compound & case & method & remark & result \\
\hline
methylated a-SiO$_2$ slab modeling SiOCH, bearing 2.8 Si-CH$_3$ groups and 1.4 OH groups per nm² & reaction O-H* + Ru(EtCp)(NC4H4) → O-Ru(EtCp)* + pyrrole (Ru(EtCp)(NC4H4) = (ethylcyclopentadienyl)(pyrrolyl)ruthenium) at a full inhibitor layer of (dimethylamino)trimethylsilane (bound by SiMe3(NMe2) + H* → SiC3H9* + C2H7N; 0.7 per nm²), surface cell area 1.45 nm² & HSE06-D3(BJ)//r2SCAN+rVV10 & not checked against measurements; one patch of a glass that a learned potential made; the slab may have a lower form & E(adsorbed products) − E(separated reactants) 0.53 eV; ΔE$_r$ for non-interacting reactants going to non-interacting products 1.44 eV \\
reaction Ru(Me-amd)2(CO)2* + O* → Ru(Me-amd)2(CO)* + CO2* on Ru(0001) & Me-amd: N,N'-dimethylacetamidinate & rev-vdW-DF2 & this method puts whole depositions too far uphill & ΔE of reaction with adsorbates at infinite separation -0.03 eV \\